## InB3Sb2As2 (Amm2), -4.5% biaxial strain in the (001) plane
HSE06 hybrid DFT results
remark: without LO-TO splitting
highest optical phonon frequency at Γ: 657 cm-1

## oxygen (O) (No. 12)
rVV10 results
remark: without LO-TO splitting
highest optical phonon frequency at Γ: 1489 cm-1